Relaxed structures from a DFT study of Zn on Hf's site near the interface of amorphous HfO2 on amorphous InGaZn4O7

They can include metastable forms and reference structures, such as a clean host or a free molecule. Learned potentials proposed many of the starting structures, and made any amorphous part.

A periodic cell (Ga11Hf39In11O157Zn45), relaxed in HSE06:
263
Lattice="11 0 0 0 11 0 0 0 26.5684" pbc="T T T"
O 4.366 8.568 0.174
O 10.956 7.129 0.521
O 2.944 6.459 0.613
In 1.47 2.476 0.825
O 9.722 9.504 0.827
O 6.736 8.958 0.966
Zn 0.212 10.754 0.976
Zn 7.341 7.094 1.079
O 6.164 5.53 1.278
Zn 5.886 1.792 1.436
O 1.263 4.445 1.43
Zn 2.829 8.333 1.437
O 5.141 10.977 1.542
O 1.83 9.916 1.631
In 7.993 10.479 1.556
Zn 4.411 6.021 1.941
O 10.872 1.558 1.981
Zn 10.172 7.915 2.148
Zn 3.299 0.036 2.211
O 7.828 1.413 2.224
O 2.623 1.855 2.467
O 5.411 3.212 2.618
Zn 5.526 9.124 2.563
Ga 9.309 2.337 2.728
O 8.893 4.098 2.674
Zn 6.913 4.375 2.684
O 8.438 7.221 2.764
O 4.218 7.78 2.889
Zn 1.465 5.141 3.177
O 3.445 5.394 3.588
O 7.053 9.953 3.591
Zn 0.979 1.819 3.707
In 3.73 3.199 3.735
O 0.116 6.48 3.657
O 10.245 9.143 3.921
In 9.055 5.677 4.112
O 3.988 10.553 4.054
Zn 5.781 0.218 4.422
O 1.716 3.508 4.422
Zn 8.215 8.629 4.396
O 9.954 1.853 4.471
O 7.1 4.863 4.614
Ga 3.606 7.014 4.602
O 2.178 8.328 4.612
Zn 10.129 10.917 4.727
Ga 0.391 7.926 4.774
O 1.268 0.29 5.119
O 5.007 2.067 5.058
Ga 2.72 10.005 5.195
Zn 6.366 3.357 5.495
O 8.292 7.167 5.665
O 5.046 7.371 5.693
Zn 1.053 4.655 5.905
O 10.051 4.934 5.856
Zn 9.569 3.034 6.083
Zn 6.53 6.135 6.069
O 8.92 10.424 6.15
O 2.387 6.061 6.25
O 6.007 10.84 6.408
O 0.083 7.913 6.586
Ga 1.186 1.319 6.681
O 7.773 2.404 6.746
Zn 4.673 1.306 6.796
Zn 5.354 8.963 6.753
O 0.457 2.963 6.936
O 5.385 4.509 6.9
O 3.264 9.477 6.917
Ga 7.685 0.493 6.972
In 9.479 6.538 7.321
O 2.856 1.112 7.434
Zn 10.184 9.543 7.393
Zn 3.719 5.291 7.476
Zn 2 7.659 7.552
O 0.141 0.255 7.765
O 7.67 5.497 7.998
O 6.348 8.324 8.34
In 6.603 3.649 8.44
O 5.25 2.025 8.53
Ga 2.647 10.441 8.512
Zn 0.639 3.869 8.738
O 7.691 0.242 8.78
O 10.693 5.569 8.756
O 3.51 6.891 8.807
O 9.395 8.382 8.789
O 2.61 4.149 8.89
O 1.461 9.054 8.91
Zn 3.315 2.356 9.217
Ga 0.238 0.898 9.496
Zn 4.635 8.352 9.457
Zn 5.762 0.515 9.618
In 6.76 6.471 9.582
O 4.194 10.249 9.62
O 10.684 2.574 9.848
In 7.717 9.341 9.842
O 2.041 0.76 9.86
O 5.377 4.914 10.02
In 10.918 8.928 10.344
O 7.374 3.096 10.448
In 3.32 5.539 10.43
Zn 8.274 1.331 10.529
Ga 10.26 5.902 10.483
O 10.089 10.887 10.464
O 6.129 8.036 10.818
O 8.412 6.116 10.891
O 4.018 2.132 11.061
O 6.912 10.996 11.128
O 0.462 7.113 11.18
Zn 5.544 3.352 11.348
O 8.953 8.847 11.542
In 3.332 0.018 11.561
Zn 8.385 4.281 11.679
O 10.377 4.539 11.739
Zn 10.711 2.621 11.808
O 3.72 7.079 11.889
O 2.295 4.687 12.041
O 1.578 9.871 11.999
Zn 2.07 8.029 12.226
Zn 2.664 2.724 12.403
Zn 9.41 10.562 12.352
O 9.085 1.533 12.489
Ga 5.197 8.019 12.474
Zn 8.363 7.333 12.596
O 4.738 9.787 12.598
O 0.966 1.857 13.018
Zn 6.372 10.877 12.993
O 5.076 4.049 13.128
Zn 0.527 5.597 13.05
O 6.508 7.074 13.39
O 3.72 0.966 13.465
O 8.098 4.131 13.606
Zn 3.36 5.082 13.66
O 6.543 1.704 13.823
Zn 1.068 10.847 13.759
O 9.569 6.554 13.921
O 1.48 7.229 13.86
Ga 8.275 2.303 14.004
Zn 6.394 5.122 13.961
O 10.204 9.924 14.016
O 7.215 9.618 14.247
O 2.835 3.213 14.372
Zn 10.741 7.995 14.447
Hf 4.739 2.374 14.637
Zn 4.084 10.334 14.642
O 0.16 4.542 14.664
O 4.524 8.312 14.818
Hf 0.921 2.704 15
O 2.225 9.794 15.022
O 9.546 2.649 15.349
Hf 9.28 4.968 15.363
O 3.176 5.816 15.42
Hf 6.547 7.876 15.424
Hf 8.78 10.136 15.473
O 0.717 0.818 15.6
O 7.241 5.864 15.556
Hf 2.644 7.747 15.574
O 4.835 0.848 15.973
O 5.05 3.924 15.979
O 8.527 8.245 16.047
O 0.68 8.086 16.242
O 7.898 0.772 16.286
O 1.897 3.17 16.737
O 6.16 9.434 16.837
O 10.137 9.998 16.913
Hf 1.242 10.288 16.885
O 8.175 4.04 16.989
O 9.808 6.008 17.009
O 5.509 6.92 17.02
Hf 3.261 4.614 17.065
O 3.013 8.849 17.31
Hf 6.448 5.053 17.377
Hf 6.106 0.418 17.471
Hf 8.849 2.194 17.598
Hf 10.152 7.918 17.57
O 6.521 2.628 17.933
O 10.511 3.542 17.917
O 2.054 0.663 17.988
O 2.51 6.143 18.072
Hf 4.812 8.533 18.094
O 10.357 1.074 18.391
Hf 1.062 2.277 18.481
O 4.782 4.554 18.478
O 7.819 0.613 18.824
O 7.632 5.966 18.789
O 8.67 8.671 18.792
O 0.37 9.277 18.783
O 5.051 10.373 18.841
O 5.636 2.015 18.909
Hf 9.51 5.058 18.976
O 2.358 3.805 19.175
O 0.028 6.639 19.164
Hf 9.524 10.513 19.504
O 8.697 3.209 19.717
O 5.628 7.689 19.78
Hf 1.749 5.699 19.879
Hf 4.242 3.426 20.111
Hf 7.696 7.692 20.274
O 0.741 2.055 20.503
O 2.717 7.492 20.544
Hf 1.253 8.932 20.523
O 2.483 10.418 20.453
Zn 4.362 10.933 20.541
Hf 7.262 1.858 20.561
O 10.771 4.589 20.663
O 3.491 1.769 20.933
O 8.877 6.273 20.948
O 9.059 0.951 20.969
O 6.005 3.488 21.085
O 3.564 5.054 21.138
O 8.643 9.367 21.112
O 0 10.448 21.066
O 6.146 0.434 21.347
Hf 10.077 2.663 21.487
Hf 4.662 7.441 21.599
Hf 1.774 0.82 21.734
O 10.963 7.976 22.036
O 4.544 9.395 21.976
O 6.718 8.142 22.148
O 1.331 5.889 22.267
Hf 10.207 5.849 22.382
O 7.931 2.631 22.467
O 5.842 5.958 22.521
Hf 9.809 9.896 22.718
Hf 6.242 10.098 22.826
O 10.969 1.223 22.883
O 1.765 9.627 22.862
O 1.806 3.248 22.965
Hf 6.55 4.141 22.954
O 10.305 3.893 23.12
Hf 2.953 4.753 23.088
O 3.533 7.114 23.282
Hf 1.5 7.657 23.434
O 8.147 10.848 23.444
O 8.273 5.473 23.493
O 4.629 3.543 23.609
O 2.532 0.957 23.669
O 8.836 8.282 23.754
Hf 7.123 7.134 24.027
O 5.675 0.606 24.213
Hf 0.549 2.489 24.441
O 10.952 6.703 24.484
O 5.886 8.832 24.558
O 10.847 9.634 24.6
Hf 7.758 1.422 24.652
Hf 4.052 1.928 24.841
Zn 9.135 4.101 24.818
Hf 1.877 10.419 24.826
O 7.182 3.473 24.886
O 2.437 5.671 24.852
O 9.542 2.031 25.02
O 5.604 6.068 25.163
O 2.228 8.436 25.198
Hf 3.923 7.151 25.424
O 2.386 2.886 25.583
Hf 9.861 8.118 25.581
O 10.951 4.092 25.692
O 3.643 0.035 25.759
O 8.164 7.088 25.879
O 0.854 0.837 25.96
Hf 5.481 10.151 26.147
Zn 5.923 4.391 26.2
O 7.282 0.308 26.262
O 5.132 2.597 26.372
Hf 1.063 5.629 26.373

A periodic cell (Ga11Hf39In11O157Zn45, charge -1, net moment 1 μB), relaxed in HSE06:
263
Lattice="11 0 0 0 11 0 0 0 26.5684" pbc="T T T"
O 4.381 8.622 0.186
O 10.968 7.141 0.535
O 2.951 6.51 0.661
In 1.461 2.51 0.835
O 9.731 9.519 0.841
O 6.777 8.983 0.922
Zn 0.208 10.776 1.011
Zn 7.35 7.113 1.078
O 6.174 5.558 1.314
Zn 5.909 1.807 1.404
Zn 2.843 8.378 1.443
O 1.297 4.475 1.46
In 8.002 10.525 1.526
O 5.157 10.995 1.534
O 1.84 9.954 1.643
O 10.873 1.585 2.003
Zn 4.422 6.049 1.952
Zn 3.322 0.075 2.194
Zn 10.176 7.938 2.155
O 7.833 1.439 2.255
O 2.626 1.883 2.471
Zn 5.55 9.164 2.497
O 5.417 3.224 2.605
Ga 9.313 2.362 2.748
O 8.898 4.122 2.69
Zn 6.917 4.384 2.699
O 8.445 7.242 2.769
O 4.259 7.82 2.889
Zn 1.486 5.174 3.204
O 3.464 5.434 3.616
O 7.068 9.971 3.568
Zn 0.992 1.848 3.712
In 3.742 3.22 3.729
O 0.122 6.495 3.667
O 10.264 9.162 3.918
O 3.992 10.587 4.044
In 9.051 5.703 4.121
Zn 5.794 0.227 4.398
O 1.734 3.533 4.438
Zn 8.215 8.652 4.386
O 9.964 1.875 4.487
O 7.095 4.883 4.628
Ga 3.659 7.074 4.574
O 2.199 8.338 4.619
Zn 10.136 10.936 4.718
Ga 0.405 7.943 4.773
O 5.016 2.081 5.045
O 1.276 0.305 5.104
Ga 2.734 10.028 5.183
Zn 6.363 3.373 5.497
O 8.282 7.193 5.663
O 5.05 7.387 5.725
Zn 1.038 4.674 5.92
O 10.036 4.953 5.863
Zn 9.563 3.054 6.089
Zn 6.531 6.147 6.095
O 8.918 10.444 6.133
O 2.348 6.062 6.325
O 6.019 10.855 6.391
O 0.07 7.929 6.574
Ga 1.19 1.339 6.661
O 7.771 2.427 6.743
Zn 4.673 1.307 6.773
Zn 5.356 8.99 6.776
O 0.453 2.977 6.929
O 5.362 4.513 6.902
O 3.303 9.517 6.896
Ga 7.688 0.516 6.959
In 9.46 6.567 7.325
O 2.855 1.135 7.42
Zn 10.184 9.561 7.372
Zn 3.706 5.293 7.502
Zn 1.974 7.627 7.574
O 0.145 0.27 7.734
O 7.627 5.537 7.997
In 6.58 3.666 8.437
O 6.34 8.347 8.376
O 5.249 2.023 8.505
Ga 2.659 10.448 8.483
Zn 0.639 3.881 8.728
O 10.666 5.563 8.74
O 7.702 0.262 8.765
O 9.392 8.386 8.754
O 2.605 4.137 8.913
O 3.503 6.885 8.868
O 1.468 9.064 8.852
Zn 3.323 2.347 9.215
Ga 0.251 0.909 9.464
Zn 4.63 8.348 9.499
Zn 5.736 0.537 9.629
In 6.738 6.461 9.629
O 4.191 10.246 9.606
O 2.05 0.759 9.844
O 10.686 2.579 9.816
In 7.7 9.341 9.812
O 5.357 4.892 10.034
In 10.939 8.929 10.303
O 7.366 3.12 10.414
O 10.12 10.862 10.402
Zn 8.251 1.349 10.457
In 3.306 5.505 10.464
Ga 10.262 5.911 10.472
O 8.419 6.105 10.893
O 6.067 7.988 10.874
O 4.08 2.077 11.039
O 0.5 7.114 11.088
O 6.9 10.98 11.099
Zn 5.565 3.342 11.372
O 8.931 8.851 11.487
In 3.326 10.972 11.546
Zn 8.412 4.26 11.665
O 10.406 4.541 11.716
Zn 10.746 2.616 11.779
O 1.589 9.791 11.926
O 3.704 6.934 12.035
O 2.296 4.599 12.071
Zn 2.042 7.944 12.2
O 9.067 1.579 12.325
Zn 9.409 10.599 12.255
Zn 2.741 2.664 12.391
Zn 8.303 7.383 12.569
Ga 5.153 7.948 12.595
O 4.71 9.737 12.582
O 1.017 1.81 12.941
Zn 6.355 10.794 12.955
Zn 0.505 5.461 13.098
O 5.116 4.008 13.164
O 6.538 7.014 13.418
O 3.717 0.926 13.456
O 8.152 4.071 13.584
Zn 3.438 5.08 13.644
Zn 1.049 10.824 13.686
O 6.522 1.623 13.795
O 1.4 7.1 13.806
Ga 8.26 2.243 13.911
O 9.563 6.614 13.877
O 10.204 9.938 13.88
Zn 6.454 5.073 13.978
O 7.184 9.579 14.245
O 2.92 3.176 14.383
Zn 10.741 8.083 14.374
O 10.895 4.228 14.613
Zn 4.061 10.259 14.626
Hf 4.781 2.24 14.698
O 4.512 8.188 14.703
O 2.186 9.681 14.888
Hf 1.096 2.651 14.961
O 9.334 1.55 15.231
Hf 9.239 5.193 15.347
O 3.103 5.741 15.443
Hf 8.749 10.289 15.373
O 0.976 0.804 15.539
Hf 2.589 7.693 15.476
Hf 6.507 7.837 15.519
O 7.242 5.871 15.597
O 4.746 0.696 16.025
O 5.059 3.772 16.048
O 8.477 8.316 16.064
O 0.655 7.941 16.183
O 8.152 3.731 16.317
O 7.516 0.463 16.46
O 10.233 9.97 16.643
O 1.786 3.3 16.766
Hf 1.295 10.265 16.859
O 5.42 6.661 17.027
O 5.88 9.155 16.955
O 9.798 6 17.075
Hf 3.335 4.632 17.154
O 2.918 8.816 17.203
Hf 8.684 1.999 17.295
Hf 6.555 4.781 17.387
Hf 10.097 7.987 17.486
Hf 5.87 0.111 17.666
O 1.938 0.71 18.01
O 10.225 3.496 18.073
Hf 4.543 8.087 18.198
O 10.213 1.031 18.262
O 2.909 6.269 18.256
O 7.109 2.881 18.37
Hf 0.92 2.312 18.473
O 4.858 4.372 18.501
O 7.701 5.802 18.727
O 0.297 9.359 18.67
O 8.682 8.682 18.825
O 7.651 0.451 18.882
O 5.327 1.743 19.038
O 4.854 9.983 18.981
O 2.335 3.843 19.137
Hf 9.579 5.108 19.17
O 0.199 6.752 19.21
Hf 9.422 10.58 19.542
O 5.654 7.479 19.844
Hf 1.839 5.709 20.017
Hf 4.201 3.296 20.12
Hf 7.689 7.736 20.305
Hf 7.227 1.98 20.404
O 8.686 3.609 20.376
Hf 1.136 8.856 20.397
O 2.395 10.329 20.443
O 0.704 2.026 20.483
O 2.754 7.565 20.594
Zn 4.327 10.885 20.589
O 10.966 4.676 20.726
O 9.036 1.098 20.864
O 8.976 6.403 20.936
O 3.411 1.685 21.027
O 10.936 10.401 21.05
O 5.921 3.472 21.124
O 3.545 5 21.161
O 8.531 9.457 21.169
O 6.176 0.493 21.33
Hf 10.095 2.722 21.525
Hf 1.712 0.717 21.744
Hf 4.697 7.489 21.67
O 10.97 8.01 22.049
O 4.579 9.438 22.038
O 6.723 8.138 22.161
O 1.387 5.966 22.308
Hf 10.237 5.893 22.439
O 5.813 5.97 22.612
O 7.784 2.506 22.661
Hf 9.837 9.884 22.771
Hf 6.345 10.172 22.764
O 10.937 1.188 22.908
O 1.736 9.719 22.924
O 1.787 3.333 23.006
Hf 6.56 4.123 22.974
Hf 2.992 4.782 23.132
O 10.305 3.931 23.167
O 3.539 7.157 23.331
Hf 1.53 7.736 23.437
O 8.288 5.498 23.458
O 8.212 10.85 23.51
O 2.446 1.023 23.714
O 4.643 3.556 23.651
O 8.863 8.262 23.761
Hf 7.118 7.138 24.05
O 5.688 0.604 24.212
Hf 0.57 2.492 24.444
O 10.987 6.725 24.481
Hf 7.78 1.506 24.606
O 5.941 8.855 24.556
O 10.842 9.643 24.646
Hf 4.052 1.938 24.842
Zn 9.153 4.142 24.868
O 2.491 5.674 24.915
Hf 1.872 10.462 24.888
O 7.207 3.57 24.963
O 9.562 2.077 25.05
O 5.611 6.125 25.235
O 2.221 8.464 25.228
Hf 3.93 7.19 25.459
O 2.397 2.895 25.608
Hf 9.873 8.114 25.599
O 10.984 4.109 25.727
O 3.655 0.056 25.757
O 8.194 7.057 25.891
O 0.844 0.861 26.009
Hf 5.523 10.187 26.092
Zn 5.922 4.421 26.231
O 7.26 0.387 26.278
O 5.12 2.626 26.37
Hf 1.092 5.645 26.394

A periodic cell (Ga11Hf39In11O157Zn45, charge -2), relaxed in HSE06:
263
Lattice="11 0 0 0 11 0 0 0 26.5684" pbc="T T T"
O 4.398 8.627 0.141
O 10.971 7.139 0.543
O 2.954 6.516 0.65
In 1.458 2.523 0.838
O 6.798 8.984 0.886
O 9.732 9.519 0.853
Zn 0.2 10.783 1.022
Zn 7.347 7.108 1.067
O 6.173 5.554 1.32
Zn 5.906 1.797 1.382
Zn 2.846 8.397 1.377
O 1.315 4.491 1.466
In 8.001 10.533 1.52
O 5.152 10.988 1.516
O 1.843 9.96 1.632
Zn 4.415 6.047 1.929
O 10.871 1.594 2.014
Zn 3.325 0.082 2.186
Zn 10.177 7.937 2.158
O 7.828 1.438 2.278
Zn 5.558 9.181 2.437
O 2.619 1.886 2.478
O 5.408 3.212 2.597
O 8.889 4.121 2.698
Zn 6.907 4.373 2.699
Ga 9.309 2.362 2.757
O 8.441 7.241 2.767
O 4.27 7.842 2.841
Zn 1.488 5.188 3.211
O 3.468 5.46 3.621
O 7.062 9.967 3.555
Zn 0.991 1.855 3.719
In 3.738 3.226 3.727
O 0.116 6.496 3.679
O 10.267 9.162 3.923
O 3.98 10.593 4.042
In 9.037 5.705 4.122
Zn 5.786 0.217 4.391
O 1.733 3.544 4.442
Zn 8.206 8.649 4.374
O 9.962 1.877 4.496
Ga 3.699 7.129 4.51
O 7.076 4.885 4.628
O 2.206 8.336 4.631
Zn 10.129 10.935 4.721
Ga 0.409 7.942 4.783
O 5.002 2.084 5.047
O 1.268 0.308 5.111
Ga 2.729 10.038 5.191
Zn 6.347 3.375 5.502
O 8.266 7.198 5.659
O 5.047 7.404 5.71
Zn 1.007 4.664 5.931
O 10.007 4.949 5.864
Zn 9.544 3.05 6.096
Zn 6.516 6.15 6.097
O 8.908 10.453 6.136
O 2.273 6.036 6.406
O 6.012 10.857 6.382
O 0.046 7.939 6.576
Ga 1.175 1.34 6.671
O 7.753 2.429 6.745
Zn 4.657 1.299 6.771
Zn 5.336 8.996 6.794
O 0.43 2.973 6.936
O 5.344 4.523 6.903
O 3.315 9.553 6.899
Ga 7.673 0.519 6.964
In 9.442 6.574 7.323
O 2.841 1.15 7.429
Zn 10.165 9.568 7.382
Zn 3.683 5.29 7.509
Zn 1.919 7.582 7.629
O 0.134 0.272 7.745
O 7.612 5.545 7.989
In 6.561 3.673 8.44
O 6.32 8.348 8.382
O 5.24 2.022 8.498
Ga 2.654 10.447 8.49
Zn 0.636 3.893 8.734
O 10.663 5.577 8.731
O 7.689 0.262 8.767
O 9.376 8.393 8.761
O 2.598 4.135 8.937
O 3.501 6.887 8.877
O 1.455 9.065 8.854
Zn 3.316 2.346 9.221
Ga 0.245 0.919 9.474
Zn 4.618 8.346 9.538
In 6.731 6.473 9.627
O 4.182 10.247 9.617
Zn 5.72 0.554 9.65
O 10.687 2.589 9.821
In 7.683 9.349 9.828
O 2.044 0.757 9.85
O 5.36 4.898 10.034
In 10.924 8.95 10.32
O 7.362 3.121 10.398
O 10.105 10.882 10.412
Zn 8.252 1.352 10.461
In 3.312 5.509 10.476
Ga 10.261 5.929 10.466
O 8.419 6.118 10.877
O 6.087 8.002 10.887
O 4.09 2.078 11.035
O 0.502 7.127 11.072
O 6.894 10.993 11.106
Zn 5.573 3.348 11.384
O 8.931 8.868 11.495
Zn 8.414 4.268 11.638
In 3.315 10.973 11.561
O 10.416 4.555 11.7
Zn 10.741 2.626 11.791
O 1.566 9.804 11.928
O 3.702 6.994 11.975
O 2.313 4.608 12.09
Zn 2.033 7.959 12.197
O 9.061 1.601 12.323
Zn 9.395 10.618 12.282
Zn 2.755 2.662 12.402
Zn 8.287 7.397 12.568
Ga 5.146 7.963 12.623
O 4.715 9.753 12.582
O 1.025 1.817 12.938
Zn 6.353 10.811 12.968
Zn 0.511 5.467 13.091
O 5.117 4.028 13.16
O 6.536 7.024 13.428
O 3.72 0.934 13.454
O 8.145 4.091 13.54
Zn 3.441 5.053 13.678
Zn 1.025 10.83 13.702
O 6.523 1.643 13.79
O 1.397 7.105 13.797
Ga 8.26 2.272 13.927
O 9.566 6.63 13.853
O 10.185 9.948 13.9
Zn 6.454 5.078 14.001
O 7.19 9.604 14.256
O 2.931 3.17 14.395
Zn 10.728 8.099 14.377
O 10.901 4.226 14.592
Hf 4.793 2.236 14.717
O 4.499 8.187 14.679
Zn 4.057 10.269 14.651
O 2.179 9.682 14.883
Hf 1.101 2.653 14.967
O 9.341 1.514 15.2
Hf 9.241 5.206 15.319
Hf 8.723 10.328 15.414
O 0.974 0.808 15.545
O 3.106 5.74 15.452
Hf 2.581 7.69 15.471
Hf 6.504 7.851 15.546
O 7.255 5.883 15.607
O 4.718 0.704 16.03
O 5.101 3.779 16.04
O 8.458 8.331 16.101
O 8.165 3.702 16.188
O 0.641 7.929 16.173
O 7.482 0.517 16.491
O 10.23 9.965 16.656
O 1.793 3.3 16.763
O 5.851 9.181 16.947
Hf 1.291 10.256 16.864
O 5.427 6.671 17.02
O 9.781 5.989 17.053
Hf 3.36 4.626 17.168
O 2.912 8.804 17.19
Hf 8.689 2.049 17.297
Hf 6.602 4.771 17.406
Hf 10.1 7.974 17.498
Hf 5.811 0.18 17.747
O 1.937 0.701 18.012
O 10.244 3.505 18.092
Hf 4.549 8.099 18.189
O 10.206 1.028 18.265
O 2.897 6.248 18.257
O 7.343 3.054 18.405
Hf 0.924 2.307 18.476
O 4.897 4.374 18.488
O 7.721 5.914 18.745
O 0.355 9.326 18.651
O 7.614 0.487 18.896
O 8.726 8.716 18.877
O 4.855 9.939 19.012
O 5.193 1.67 19.077
O 2.364 3.808 19.122
Hf 9.575 5.112 19.188
O 0.165 6.707 19.181
Hf 9.389 10.624 19.555
O 5.64 7.443 19.835
Hf 1.856 5.689 20.014
Hf 4.219 3.182 20.067
Hf 7.672 7.703 20.268
Hf 7.218 2.039 20.361
Hf 1.152 8.881 20.4
O 0.706 2.021 20.484
O 8.678 3.699 20.496
O 2.397 10.356 20.466
O 2.74 7.566 20.59
Zn 4.361 10.963 20.584
O 10.988 4.673 20.733
O 9.028 1.163 20.836
O 8.999 6.436 20.942
O 10.886 10.384 21.04
O 5.903 3.481 21.112
O 3.519 4.981 21.142
O 3.383 1.712 21.171
O 8.398 9.541 21.228
O 6.209 0.537 21.339
Hf 10.107 2.741 21.537
Hf 4.696 7.494 21.662
Hf 1.713 0.735 21.774
O 4.651 9.441 22.005
O 10.965 8.018 22.057
O 6.736 8.056 22.137
O 1.384 5.974 22.319
Hf 10.237 5.889 22.438
O 5.756 5.95 22.648
O 7.769 2.501 22.689
Hf 6.477 10.133 22.659
Hf 9.843 9.873 22.785
O 10.921 1.193 22.913
O 1.728 9.728 22.94
O 1.774 3.338 23.019
Hf 6.553 4.115 22.962
Hf 3.002 4.771 23.1
O 10.309 3.94 23.191
O 3.53 7.196 23.332
O 8.278 5.495 23.437
Hf 1.522 7.737 23.442
O 8.256 10.858 23.558
O 4.644 3.544 23.654
O 2.4 1.035 23.758
O 8.86 8.256 23.764
Hf 7.113 7.118 24.048
O 5.712 0.598 24.208
Hf 0.569 2.488 24.456
O 10.984 6.719 24.494
O 5.999 8.865 24.517
Hf 7.767 1.52 24.602
O 10.833 9.64 24.66
Hf 4.059 1.922 24.823
Zn 9.15 4.139 24.876
O 2.497 5.668 24.9
Hf 1.862 10.457 24.913
O 7.204 3.592 24.973
O 9.556 2.09 25.067
O 2.194 8.452 25.249
O 5.613 6.138 25.258
Hf 3.927 7.183 25.438
O 2.403 2.888 25.619
Hf 9.869 8.103 25.604
O 3.664 0.04 25.74
O 10.991 4.104 25.751
O 8.206 7.026 25.89
O 0.836 0.857 26.032
Hf 5.548 10.192 26.027
Zn 5.914 4.418 26.228
O 7.249 0.418 26.3
O 5.109 2.624 26.363
Hf 1.099 5.649 26.382
